* Rb2LiIrBr6 [P-3m1], +2.4% biaxial strain in the (11-20) plane, other dimensions held: DFT-PBEsol softest optical mode frequency at q = 0 (negative if unstable) 16.82 cm-1, direction-averaged optical dielectric constant 3.438, long-wavelength refractive index n_∞ averaged over polarisation directions 1.854
* PtNi5 [P-6m2], +1.5% biaxial strain in the (0001) plane, other dimensions held: HSEsol DOS within ~0.2 eV of E_F 0.367 states/eV per atom, spin polarization P close to the Fermi level -30.77 %, max. atomic spin moment m_s 1.295 Bohr magnetons
* ordered BaSe1.5S0.5 [P1, triclinic]: mBEEF formation energy per atom -1.61 eV atom⁻¹
* O1 S2 Y2 [Ibam, orthorhombic]: DFT-r2SCAN orientationally averaged effective hole mass (harmonic average) 0.502 m₀, frequency of the highest optical mode at Γ in the computed cell 545.1 cm-1
* Br6 Cs1 I1 [R-3m, rhombohedral]: DFT-r2SCAN (remark: without LO-TO splitting) ω_max(Γ) 190 cm-1
* Si5 Sn1 [P3m1, trigonal]: MACE-MPA-0 (machine-learned potential) bulk modulus B_0 76 GPa
* ordered Cd0.5Zn0.5Se [R3m, rhombohedral], biaxially strained by +1% in the (0001) plane: DFT-PBEsol strain energy 1.250 meV/atom, mean in-plane stress σ_∥ (positive = tensile) 0.953 GPa
* Zr2C [P-31m]: DFT-HSE06 volume per atom 16.8 Å³/atom
* ordered BeBr1.5I0.5 [Cm, monoclinic]: PET-MAD-S 1.6+D3(BJ) (machine-learned potential) (remark: without LO-TO splitting) ω_max(Γ) 567 cm-1
* Pd5 Rh1 V2 [I4/mmm, tetragonal]: DFT-r2SCAN (remark: doubtful) formation energy per atom -0.26 eV atom⁻¹
* Al1 Ca1 In1 Se4 [I-4, tetragonal]: PET-OMat-S (machine-learned potential) volume per atom 30.9 Å³/atom
* In2Te [Cmcm]: DFT-HSE06 softest optical mode frequency at q = 0 (negative if unstable) 16.92 cm-1